DFT results

When BiPd6Sc (space group #123) is calculated with PBEsol, the heat of formation is -0.56 eV per atom.